Computed values

* Mn2Ca2C3 [C2/m, monoclinic]: r2SCAN shear modulus 51 GPa, Young's modulus 131 GPa
* SrRbSi2NH6F22 [P1, triclinic]: r2SCAN shear modulus 5 GPa, Young's modulus 14 GPa
* V4La3O12 [P42/mmc, tetragonal]: r2SCAN shear modulus 95 GPa, Young's modulus 244 GPa
* FeAlW2O6F6 [R3]: r2SCAN+U+rVV10 shear modulus 57.7 GPa, Young's modulus 118 GPa
* CuMgAs [Pnma, orthorhombic]: r2SCAN shear modulus 43 GPa, Young's modulus 112 GPa
* PtReTi3 [I4mm, tetragonal]: PBEsol shear modulus 89 GPa, Young's modulus 231 GPa
* Ir3FeMn5 [Cmcm, orthorhombic]: r2SCAN shear modulus 102 GPa, Young's modulus 253 GPa
* Mn5Te8 [F-43m]: r2SCAN shear modulus 13 GPa, Young's modulus 35 GPa
* SnSr2 [Pnma, orthorhombic]: r2SCAN shear modulus 16 GPa, Young's modulus 40 GPa
* CrMnFeC [Pna21]: r2SCAN shear modulus 114 GPa, Young's modulus 274 GPa
* NiHgNa4O3 [P4/mmm, tetragonal]: r2SCAN shear modulus 20 GPa, Young's modulus 52 GPa
* La5CoGa2 [Pbam]: r2SCAN shear modulus 16 GPa, Young's modulus 42 GPa
* Ni2O5S [I41/amd, tetragonal]: r2SCAN+U shear modulus 65 GPa, Young's modulus 168 GPa
* Nb3N [Pnma]: r2SCAN shear modulus 99 GPa, Young's modulus 256 GPa
* VMg4O5 [P-3m1, trigonal]: r2SCAN shear modulus 127 GPa, Young's modulus 305 GPa
* PbCd5O8H6F4 [P1, triclinic]: r2SCAN+rVV10 shear modulus 31 GPa, Young's modulus 84 GPa
* Tl2PtCa [Cmcm, orthorhombic]: r2SCAN shear modulus 20 GPa, Young's modulus 53 GPa
* Co2NbLiB8 [Amm2, orthorhombic]: r2SCAN shear modulus 165 GPa, Young's modulus 404 GPa
* ZnLiP [P63/mmc, hexagonal]: r2SCAN shear modulus 28 GPa, Young's modulus 71 GPa
* Mn4NbP5 [P-6m2, hexagonal]: r2SCAN shear modulus 84 GPa, Young's modulus 195 GPa
* Ni4Mn2Ca3As6 [I4/mmm, tetragonal]: r2SCAN shear modulus 19 GPa, Young's modulus 53 GPa
* FeLiP2O7 [P21/m, monoclinic]: r2SCAN+U shear modulus 83 GPa, Young's modulus 211 GPa
* MnLiP [R-3m, rhombohedral]: r2SCAN shear modulus 42 GPa, Young's modulus 101 GPa
* MnCo2Pt [Fm-3m]: r2SCAN shear modulus 68 GPa, Young's modulus 181 GPa
* InMnO3 [R3m, rhombohedral]: r2SCAN shear modulus 65 GPa, Young's modulus 175 GPa
* Ta3VMn8 [P3m1]: r2SCAN shear modulus 107 GPa, Young's modulus 249 GPa
* CrRhPt2 [P4/mmm]: r2SCAN shear modulus 123 GPa, Young's modulus 315 GPa
* CsAs2Cl7 [Pnma]: r2SCAN shear modulus 4 GPa, Young's modulus 9 GPa
* VFeLa2O6 [P-1, triclinic]: r2SCAN+U shear modulus 55 GPa, Young's modulus 150 GPa
* AlFe4Ta2Si [P4/mmm, tetragonal]: r2SCAN shear modulus 118 GPa, Young's modulus 290 GPa
* TiCoPd2 [P4mm]: PBEsol shear modulus 100 GPa, Young's modulus 259 GPa
* PaThBiO6 [Imm2, orthorhombic]: r2SCAN shear modulus 71 GPa, Young's modulus 189 GPa